[LAK with a full core hole on r2SCAN geometries] amorphous indium gallium zinc oxide with an atomic ratio of In:Ga:Zn = 2:1:3, O atom (neighbours In at 2.08 Å (which has 5 O), In at 2.09 Å (4 O), In at 2.18 Å (6 O); 2.61 Å from the defect) at an O vacancy (charge 0; the missing O was bonded to 3 In and 1 Zn; nearest metals In at 1.7 Å, Zn at 1.9 Å, In at 2.5 Å, In at 2.6 Å and In at 3.2 Å) (remark: such values missed their lab check; a learned potential made the glass; includes a lasting rearrangement of the glass): O K-edge absorption onset shift relative to the same atom without the defect = -1.23 eV, ΔE_centroid (O K-edge XAS, relative to the same atom without the defect) = -0.04 eV
[DD-r2SCAN] zinc-blende aluminum arsenide, oxygen at the arsenic position neighboring a vacancy on the aluminum sublattice (O_{As}–V_{Al}), most stable configuration of each charge state (remark: not checked against measurements): minimum principal component of the elastic dipole tensor, charge state -2, Fermi level at the valence band maximum (positive for expansion) = -19.0 eV, middle principal elastic dipole moment at charge -2, Fermi level at VBM (sign convention: positive expands the crystal) = -19.0 eV, maximum principal elastic dipole, charge -2, EF − E_VBM = 0 (positive for expansion) = -10.0 eV
[HSE06 on r2SCAN+rVV10 geometries] (Zn, Hf)-codoped w-AlN with Zn on 16.7% and Hf on 16.7% of cation sites, (0001) layer under equibiaxial strain of +3%, one Al₃₂Zn₈Hf₈N₄₈ special quasi-random cell, domain-wall-free polarity inversion through the h-BN-like layered structure (remark: not checked against measurements): barrier height for polarization switching = 155.2 meV per formula unit
[r2SCAN+rVV10] amorphous GeSe2, one He atom, at one cell's lowest site, centred 3.28 Å from the nearest atom of the undisturbed glass, closest contact He to Se 3.29 Å, at rest (remark: a learned potential made the glass): largest harmonic wavenumber of the guest species with the host immobilized = 140 cm-1, 2nd highest guest harmonic frequency in the frozen-host approximation = 90 cm-1, 3rd highest harmonic normal-mode frequency of the gas species with the glass network fixed = 90 cm-1
[r2SCAN] gallium zinc oxide (amorphous, 5 Ga per 1 Zn), O atom (bonded to 3 Ga and 1 Zn; 3.38 Å from the defect) at an O vacancy (charge +2; the missing O was bonded to 2 Ga and 1 Zn; nearest metals Ga at 1.8 Å, Zn at 2.4 Å, Ga at 2.5 Å, Ga at 3.2 Å and Ga at 3.5 Å) (remark: not checked against measurements; a learned potential made the glass; without the cell's charged background, about 0.2 eV higher per unit of positive charge; with the core hole its sign may differ): O 1s binding energy shift in the initial-state approximation, relative to the O mean in the pristine film = 0.28 eV, initial-state O 1s core-level shift (CLS) from the same atom's binding energy in the pristine structure = 0.34 eV
[HSE06 on r2SCAN+rVV10 geometries] antipolar Pbca HfO₂ (100) slab in vacuum (6 cation layers), orientation given for a 10.0 × 5.2 × 5.0 Å bulk cell, 1 × 2 nitrogen atoms replacing 1 × 3 oxygen atoms per 26 Å² cell on each face (remark: not checked against measurements; the bare film is only metastable): oxygen-to-nitrogen exchange reaction energy of the bare film with NH₃, evolving H₂O, per 3 O replaced by 2 N (negative when favoured) = 4.548 eV, shift in bulk-based ionization potential from the bare-slab value (averaged over both surfaces) = -0.32 eV
[LAK ΔSCF on r2SCAN geometries] amorphous indium gallium zinc oxide with an atomic ratio of In:Ga:Zn = 1:2:1, O atom (neighbours Ga at 1.84 Å (which has 4 O), Zn at 1.88 Å (4 O), Zn at 1.94 Å (3 O); 2.67 Å from the defect) at an O vacancy holding one H (charge -1; as H on metal; the missing O was bonded to 2 In and 1 Ga; nearest metals Zn at 1.6 Å, Ga at 1.7 Å, In at 2.3 Å, In at 2.5 Å and In at 3.7 Å) (remark: not checked against measurements; a learned potential made the glass; metals trap two of the electrons, and in HSE06 such forms are almost never as stable as charge +1; without the cell's charged background, about 0.2 eV higher per unit of positive charge): ΔBE(O 1s) relative to the O mean in the defect-free film = -0.50 eV
[r2SCAN on HSE06 geometries] HfZrO4 (space group Pc), Sr on Hf's site next to Sr on Hf's site, polar orthorhombic phase, Hf and Zr in alternate (001) planes, charge -1, spin 1/2, about C1 symmetry, nucleus: Zr with 7 O at 2.03 to 2.38 Å, 2.11 Å from the atom with the most spin (remark: this charge is never the stable one; the isotropic part is numerically unsure by about 3 MHz; the isotropic part lacks core polarization; in a test radical the isotropic part was over 25% off the all-electron value): isotropic component of the ⁹¹Zr hyperfine tensor = 12.5 MHz
[PBE0-D3(BJ)/SMD//B3LYP-D4] aqueous cleavage of the Si-Si bond of SiH-Si at a corner of a ten-atom cage cut from silicon and capped with H, as on a (111) face (a cluster model of silicon) by water (helped by H3PO4), 3 further explicit waters, etchant at 1 mol/L, a second alternative to the lowest path found, direct path with no adduct (remark: this method missed its lab check): free energy of activation ΔG_act (25 °C, max. rise from reactants or any prior minimum) = 161.7 kJ/mol
[LAK with a full core hole on r2SCAN geometries] amorphous indium gallium zinc oxide with an atomic ratio of In:Ga:Zn = 4:2:3, O atom (neighbours Ga at 1.82 Å (which has 4 O), In at 2.06 Å (5 O), Zn at 2.11 Å (5 O)), pristine structure from quench run 6, 1 eV line broadening, absolute energy scale set by the measured peak of ZnO (remark: such values missed their lab check; a learned potential made the glass): O K-edge absorption onset at a cross section of 0.25 Mb = 531.28 eV, O K-edge XAS centroid (528–548 eV) = 538.56 eV, O K-edge XANES peak energy (peak 1 of 4) = 533.5 eV, O K-edge NEXAFS peak energy (2nd peak out of 4) = 535.4 eV, energy of the 3rd of 4 peaks in the O K-edge XAS spectrum = 537.8 eV, E_peak (O K-edge XAS, peak 4 of 4) = 545.7 eV
[transition-state theory on r2SCAN+rVV10] fluorinated α-Al2O3(0001), with 15.3 F per nm², ligand transfer F* + In(CH3)3 → CH3* + InF(CH3)2, which hands CH3 to a top Al atom (originally bonded to 3 O and 3 F), 1.37 nm² cell (remark: this method missed its lab check on barriers; the products lie above the transition state): log10 of the surface reaction rate constant in s⁻¹ at 150 °C, from the adsorbed state = -3.6, log10 of the surface reaction rate constant in s⁻¹ at 250 °C, from the adsorbed state = -0.6, log10 of the surface reaction rate constant in s⁻¹ at 350 °C, from the adsorbed state = 1.5
[PBEsol] Cu monomer on Al(111) with a quarter of the first-layer atoms replaced by Ti (remark: the same calculation in r2SCAN+rVV10 missed its lab check on metal adatoms; the adatom is metastable, as it's lower once it enters or rearranges the surface; the added element's arrangement is assumed): Ead, free-atom reference (negative for exothermic adsorption) = -3.115 eV
[PBEsol] RP-phase Sr₅Sn₄O₁₃, stress-free crystal, space group 36 (Cmc21), undistorted RP cell directions, a no longer than b (remark: not checked against measurements): polar displacement parallel to a averaged over tin sites = 0.004 angstrom, b component of the average Sn polar displacement = 0.004 angstrom, mean Sn polar displacement along the c axis = 0.000 angstrom, ionic contribution to the polarization based on formal charges = 2.3 μC/cm²
[r2SCAN] cubic copper (Cu) (space group No. 225), pair of substitutional cobalt (replacing copper) and interstitial carbon atoms, separated by 3.11 Å, 3 host atoms adjacent to both, 6 Cu around C, 108-site supercell (remark: a lower filling of the d orbitals may be missing): local magnetic moment on Co = 1.89 μB, local magnetic moment on C = 0.01 μB
[CCSD(T)//ωB97X-D3(BJ)] protolytic elimination of HF from SiHF₃ + H₂ to form SiH₂F₂ in the gas phase: ΔHr(T = 298 K) = 149.4 kJ/mol
[HISS + one-dimensional multiphonon theory with HSE06 coupling] cubic carbon (C) (space group No. 227), interstitial nitrogen (Nᵢ), spin state with total moment 0 μB for defect charge +1 and 1 μB for defect charge 0 (remark: such values missed their lab check badly, and real capture can be far faster): hole capture cross section by direct multiphonon emission at 300 K for the defect in charge state 0 = 2.6e-20 cm²
[PBEsol on r2SCAN geometries] TiN (space group Fm-3m), Ca migration by the vacancy mechanism, on Ti's site, paired with a vacancy of Ti (remark: not checked against measurements; activation energies built on it missed their lab check): Em (3D) = 3.86 eV, highest saddle-point energy for solute jumps, relative to the most stable solute–vacancy pair = 3.25 eV
[LAK on r2SCAN geometries] Mn-substituted β-Ga₂O₃ (C2/m, Mn on Ga sites, Mn/(Mn+Ga) = 4.17 at.%, 1.6×10²¹ cm⁻³), periodic neutral impurity centers of C1h symmetry, 6 O in the first coordination shell, pristine r2SCAN lattice vectors, non-SOC calculation (remark: not checked against measurements; another form is close in energy, and other methods may prefer it): magnetic moment per dopant atom = 4 μB, Mn magnetic moment = 3.70 μB, magnetic moment on the neighbours of Mn = 0.12 μB
[LAK on r2SCAN geometries] amorphous indium gallium zinc oxide with an atomic ratio of In:Ga:Zn = 3:2:1, O atom (bonded to 2 In and 1 Ga at 1.85 to 2.23 Å), quenched sample no. 3, free of defects (remark: such values missed their lab check; a learned potential made the glass): oxygen-17 quadrupolar coupling C_Q = 4.49 MHz
[r2SCAN] orthorhombic zirconium disilicide (ZrSi₂) (space group No. 63), additional atom of gallium, on a Si site, having kicked out the Si atom: Bader charge on Ga = -0.28 e, local magnetic moment on Ga = 0 μB, Ω_rel = 16.5 Å^3, d_min(Ga-Si) = 2.35 angstrom, d_min(Ga-Zr) = 2.66 angstrom
[HSE06 on r2SCAN+rVV10 geometries] Pr-doped polar orthorhombic Hf₀.₅Zr₀.₅O₂ (Pca2₁) with Pr on 6.25% of cation sites and charge-compensating vacancies on 1.56% of O sites, zero pressure, single Hf₁₅Zr₁₅Pr₂O₆₃ SQS realization, uniform (no nucleation or domain walls) switching through the tetragonal phase (remark: the tetragonal structure is distorted; 4f levels left out): calculated energy band gap (at the transition state) = 5.3 eV
[B3LYP-D4/C-PCM] hydrolytic Mo–N bond scission by H2O in aqueous solution (oxidised molybdenum nitride surface modelled as a MoO₂(OH)-NHMoO₂OH cluster), hydrolysis in pure H₂O, 3 explicit waters in addition to the reactants (remark: this method missed its lab check; the metal has fewer neighbors than in many solids, so may react far more easily than its film; the metal may hold too few waters; ωB97M-V's barriers on metals are below measured ones; forms with a further bridge, which can be much lower, were left out): free-energy increase ΔG at 25 °C between the two states identified by ωB97M-V as setting the barrier = 2.5 kJ/mol
[RPBE] one adsorbed Sn atom on an Os(0001) substrate (remark: the same calculation in r2SCAN+rVV10 missed its lab check on metal adatoms): Ead, free-atom reference (negative for exothermic adsorption) = -3.972 eV
[HSE06] 4H-SiC(11̄00)/SiO₂ interface structure, Si atom (bonded to 3 C at 1.86 to 1.88 Å; 0.0 Å from the defect's centre; 0.4 Å into the 4H-SiC from the interface) at a Si dangling bond (backed by three C) (charge 0; spin moment 1 μB; 0.4 Å into the 4H-SiC from the interface) in a stack (remark: one small model of the interface): Si IAO charge (ground state) = 0.78 e